Calculated properties

Q: What does WC give for the Ru₄Rh(10-10) surface [P-3m1] (9.3-Å-thick slab)?
A: The near-Fermi-level density of states (DOS, window half-width ≈ 0.2 eV) is 1.320 states/eV per atom.

Task: estimate the MS0 result for the HfZrAg(110) surface [P4/mmm] (6.8-Å-thick slab).
Answer: near-Fermi-level density of states (DOS, window half-width ≈ 0.2 eV) 1.426 states/eV per atom

Task: estimate the PBEsol result for the Ni₈SnAs₂(100) surface [P-1] (12.3-Å-thick slab).
Answer: near-Fermi-level density of states (DOS, window half-width ≈ 0.2 eV) 0.710 states/eV per atom

Q: What does HSE12s give for the Ti₅V₇(10-10) surface [P-3m1] (8.6-Å-thick slab)?
A: The near-Fermi-level density of states (DOS, window half-width ≈ 0.2 eV) is 0.971 states/eV per atom.

Task: estimate the HSE06 result for the MnFe₂Ni₂(110) surface [P4/mmm] (3.5-Å-thick slab).
Answer: near-Fermi-level density of states (DOS, window half-width ≈ 0.2 eV) 0.239 states/eV per atom, spin polarization near EF 5.85 % and highest spin moment of any atom 4.293 μ_B

Task: estimate the WC result for the (100) surface of LaPtGe3 [I4mm] (4.5 Å film).
Answer: near-Fermi-level density of states (DOS, window half-width ≈ 0.2 eV) 0.482 states/eV per atom

Task: estimate the optB88-vdW result for the Mg₂InN(11-20) surface [R-3m] (6.4-Å-thick slab).
Answer: near-Fermi-level density of states (DOS, window half-width ≈ 0.2 eV) 0.201 states/eV per atom

Task: estimate the HSE12 result for the Ti₂WAl(110) surface [Fm-3m] (6.7-Å-thick slab).
Answer: near-Fermi-level density of states (DOS, window half-width ≈ 0.2 eV) 0.391 states/eV per atom

Q: What does r2SCAN give for the Sc₅AuAl₄(110) surface [P4/mmm] (7.1-Å-thick slab)?
A: The near-Fermi-level density of states (DOS, window half-width ≈ 0.2 eV) is 0.889 states/eV per atom.

Task: estimate the LDA result for the AgAl₃(100) surface [P4/nmm] (7.2-Å-thick slab) (remark: doubtful).
Answer: near-Fermi-level density of states (DOS, window half-width ≈ 0.2 eV) 0.471 states/eV per atom

Q: What does r2SCAN give for the BaZn(110) surface [Pm-3m] (5.6-Å-thick slab)?
A: The near-Fermi-level density of states (DOS, window half-width ≈ 0.2 eV) is 1.124 states/eV per atom.

Task: estimate the PBEsol result for the L12 AuCu₃(311) surface (5.6-Å-thick slab) (remark: doubtful).
Answer: near-Fermi-level density of states (DOS, window half-width ≈ 0.2 eV) 0.399 states/eV per atom

Q: What does HSE06 give for Sn [Pa-3]?
A: The near-Fermi-level density of states (DOS, window half-width ≈ 0.2 eV) is 0.368 states/eV per atom.

Q: What does PBEsol give for a (001) film of CaIn2Ir4Sn4 (about 14 Å thick (on the ordered crystal's own axes), with Ga for the outermost Sn)?
A: The near-Fermi-level density of states (DOS, window half-width ≈ 0.2 eV) is 0.384 states/eV per atom.

Task: estimate the N12 result for LaAuInGa2 [Imm2].
Answer: near-Fermi-level density of states (DOS, window half-width ≈ 0.2 eV) 0.293 states/eV per atom

Q: What does r2SCAN give for the TaNb₂Al₉(100) surface [C2/m] (12.8-Å-thick slab)?
A: The near-Fermi-level density of states (DOS, window half-width ≈ 0.2 eV) is 0.597 states/eV per atom.